Calculated properties

At the r²SCAN level, Al in place of Si at the Σ3 (112)[11̄0] symmetric tilt boundary of CaF2-structure CoSi₂ (substitutional at the most open Si site, one solute per 1.04 nm²) (remark: not checked against measurements) shows a segregation energy from a substitutional site in bulk CoSi2 (negative if bound) of -0.54 eV.